Crystal & Case & Functional & Remark & Result \\
\hline
Mo(110), with half a layer of O in threefold hollows (2×1), then modified (added Cl: 7.2 per nm²) & recoil ejection of Cl from the surface, outermost Cl atom with 3 Cl-Mo bonds to the surface, 3.317 eV recoil along the outward surface normal, 1.12 nm² cell, 0 K, single trajectory & r2SCAN molecular dynamics & the fragment may still share charge with the slab where its flight was stopped & normal kinetic energy of the Cl atom at 13.99 fs 2.72 eV; normal kinetic energy of the Cl atom at 26.3 fs 2.06 eV; normal kinetic energy of the Cl atom at 43.5 fs 1.40 eV; normal kinetic energy of the Cl atom at 64.5 fs 0.95 eV; normal kinetic energy of the Cl atom at 85.5 fs 0.75 eV \\
rearranged form of bare β-Ga2O3(010), then modified (O replaced by 2 Cl: 0.7 per nm²) & recoil ejection of Cl from the surface, outermost Cl atom with 2 Cl-Ga bonds to the surface, 5.854 eV recoil along the outward surface normal, 1.37 nm² cell, 0 K, single trajectory & r2SCAN molecular dynamics & - & normal kinetic energy of the Cl atom at 9.45 fs 5.14 eV; normal kinetic energy of the Cl atom at 20.18 fs 3.98 eV; normal kinetic energy of the Cl atom at 32.43 fs 2.97 eV; normal kinetic energy of the Cl atom at 44.01 fs 2.31 eV; normal kinetic energy of the Cl atom at 59.67 fs 1.71 eV; normal kinetic energy of the Cl atom at 77.21 fs 1.31 eV \\